Computed values

[mBJ] Be3As2 in I-42d: computed Eg (mBJ) = 1.11 eV